Computed values

At the r²SCAN+rVV10 level, the band of the Hf-O stretch of O bonded to Hf and two Zn (mixed with the symmetric Zn-O stretch of O bonded to Hf and two Zn; one mode per cell) at the reacting site before the step O-HfCl3* + H2O → O-HfCl2(OH)* + HCl (earlier: HfCl4 binds at O-H and loses Cl as HCl) on amorphous InGaZnO4 with 6.9 OH/nm² (cell area 1.2 nm²) (remark: not checked against measurements; one small patch, and a learned potential made the glass; other bonds also changed, which the equation doesn't show) shows an infrared intensity I⊥ (per cell, field perpendicular to the surface plane) of 84 km/mol.

At the r²SCAN+rVV10 level, the band of the rock of CH3 bonded to C (the 3rd highest in wavenumber of 3 such; one mode per cell) at the reacting site after the step O-H* + Mo(NtBu)2(NMe2)2 → O-Mo(NtBu)2(NMe2)* + HNMe2 on OH-terminated α-cristobalite SiO2(101) with 4.9 single Si-OH groups per nm² (cell area 1.6 nm²) (remark: not checked against measurements; the product may have lower forms; less sure, as it couples to atoms that were held) shows an infrared intensity I⊥ (per cell, field perpendicular to the surface plane) of 0.9 km/mol.

At the DFT (PBEsol) level, the band of the bend of OH bonded to two La (the highest in wavenumber of 3 such; one mode per cell) at the reacting site before the step O-H* + HfCl4 → O-HfCl3* + HCl on hydroxylated (0001) face of La2O3 in the hexagonal phase with an areal density of 10.0 OH per nm² (cell area 1.2 nm²) (remark: not checked against measurements; one of several forms of this termination) shows an infrared intensity I⊥ (per cell, field perpendicular to the surface plane) of 1.8 km/mol.

At the r²SCAN+rVV10 level, the band of the skeletal bend at N bonded to two C and two Zr (mixed with the antisymmetric Zr-N stretch of N bonded to two C and two Zr; skeletal bend at Zr bonded to N and six O; the lower in wavenumber of 2 such; one mode per cell) at the reacting site after the step SiMe3(NMe2) → SiMe3* + NMe2* on clean monoclinic ZrO2(-111) surface (cell area 1.3 nm²) (remark: not checked against measurements; the product may have lower forms; less sure, as it couples to atoms that were held) shows an infrared intensity I⊥ (per cell, field perpendicular to the surface plane) of 9.5 km/mol.